formula	functional	remark	Δ$_r$E for separately adsorbed species [eV]
the reaction CH2CH* → C2H2* + H* on Mo/Si-terminated tetragonal MoSi2(110)	r2SCAN+rVV10//rev-vdW-DF2	not checked against measurements	-0.46